Compound & Symmetry & Theory & Remark & E$_{f}$ [eV/atom] & experimental value \\
\hline
rutile-type silicon dioxide & - & PBE & - & -2.62 & formation enthalpy -874.4 kJ/mol, or -3.0207 eV/atom (stishovite, 298 K) \\
RuCo$_{3}$GeSi$_{3}$ & No. 146 & LDA & doubtful: it includes the strain energy of another functional's geometry & -0.59 & - \\
Co$_{3}$Pt$_{2}$Ni$_{3}$ intermetallic & No. 99 & MACE-MPA-0 (machine-learned potential) & - & -0.07 & - \\
LuFe$_{6}$Ge$_{6}$ (lutetium iron germanide) & No. 191 & PBE & - & -0.28 & - \\
Ge$_{3}$Si$_{8}$C & No. 8 & SCAN & doubtful: it includes the strain energy of another functional's geometry & 0.27 & - \\
EuSe & Fm-3m & MACE-MPA-0 (machine-learned potential) & - & -2.07 & formation enthalpy -450.4 kJ/mol (298.15 K, derived from mean atomisation enthalpy, Knudsen effusion mass spectrometry) \\
Ga$_{2}$NP & No. 156 & r2SCAN & doubtful: it includes the strain energy of another functional's geometry & -0.34 & - \\
Tl$_{4}$Ga$_{4}$SSe$_{7}$ & No. 156 & MACE-MPA-0 (machine-learned potential) & doubtful: it includes the strain energy of another functional's geometry & -0.34 & - \\
CuFeSiO$_{4}$ & No. 62 & PBE+U & - & -2.05 & - \\
Pb$_{3}$ZrSn$_{2}$O$_{9}$ (lead zirconium tin oxide) & No. 99 & PBE & doubtful: it includes the strain energy of another functional's geometry & -1.60 & - \\
Ge$_{2}$In$_{2}$STe$_{4}$ & No. 8 & r2SCAN & - & -0.19 & - \\
Pb$_{2}$TiSnO$_{6}$ (lead titanium tin oxide) & No. 99 & revPBE & doubtful: it includes the strain energy of another functional's geometry & -1.64 & - \\
CaTi2O5 & Cmcm & LDA & - & -3.40 & - \\
Nb2W2S7Se & P3m1 & PBE+D3(BJ) & - & -1.01 & - \\
ordered In$_{0.375}$Sc$_{0.625}$N & No. 156 & PET-OMAD-S+D3(BJ) (machine-learned potential) & - & -1.24 & - \\
AlGaO3 & R32 & PBE & doubtful: it includes the strain energy of another functional's geometry & -2.37 & - \\
chromium monosilicide (CrSi) & No. 194 & AM05 & - & 0.52 & CrSi (P213): formation enthalpy -15 kcal/mol (298 K) \\
LuSeF & No. 166 & SevenNet-l3i5 (machine-learned potential) & - & -2.84 & - \\
ZnIn2Se4 & I-4 & PBE & - & -0.62 & - \\
InGaAlP$_{3}$ (indium gallium aluminum phosphide) & No. 156 & PBEsol & - & -0.36 & - \\
copper thiophosphate (Cu$_{3}$PS$_{4}$) & No. 26 & PBEsol & - & -0.20 & - \\
Y$_{2}$In$_{3}$N$_{5}$ (yttrium indium nitride) & No. 71 & PBEsol & - & -0.66 & - \\
ordered Hf$_{0.5}$Ti$_{0.5}$Si & No. 26 & PBE & doubtful: it includes the strain energy of another functional's geometry & -0.80 & - \\
Ti4C3N & R-3m & MACE-MPA-0 (machine-learned potential) & - & -1.12 & - \\